{"formula": "Sr3Cu2O7", "sg": "I4/mmm", "xc": "r²SCAN", "DOS at E_F [per eV per atom]": 0.37}
{"formula": "C11H9F2NO2", "sg": "P-1, #2", "xc": "r²SCAN+rVV10", "elastic stiffness constant C44 [GPa]": 9.5, "elastic stiffness constant C55 [GPa]": 8.2, "elastic stiffness constant C66 [GPa]": 9.0, "elastic stiffness constant C14 [GPa]": 0.2, "elastic stiffness constant C15 [GPa]": 2.5, "elastic stiffness constant C16 [GPa]": 4.1}
{"formula": "Ni1 Pt1 Rh1 Sc1", "sg": "Pmmm, #47", "xc": "r²SCAN", "Drude plasma frequency [eV]": 5.02, "r.m.s. Fermi speed [×10⁵ m/s]": 4.63, "resistivity–mean free path product (ρλ) [×10⁻¹⁶ Ω m²]": 9.83, "lowest free-carrier plasma energy [eV]": 4.77, "max. plasma freq. [eV]": 5.15, "resistivity scaling figure of merit ρλ for the best axis [×10⁻¹⁶ Ω m²]": 9.58}
{"formula": "In2 Y2 Zn1", "sg": "C2/m, #12", "xc": "r²SCAN", "elastic stiffness constant C46 [GPa]": -0.6}